Simulation summary

When In7N3Sb4 [R3] is calculated with DFT (r2SCAN), the energy of formation is 0.02 eV per atom.

When hexagonal GaScAg [P6₃/mmc] is calculated with DFT (PBEsol), the lowest optical phonon at the zone centre (negative if imaginary) is -36.24 cm⁻¹.

When rhombohedral CaBaPI [R3m] is calculated with hybrid DFT (HSE06), the calculated smallest direct gap is 2.353 eV.

When trigonal Mn₃Mg₃Se₄Te₂ [P3m1] is calculated with PBEsol+DMFT (remark: not the ground state), the calculated band gap is 1.61 eV.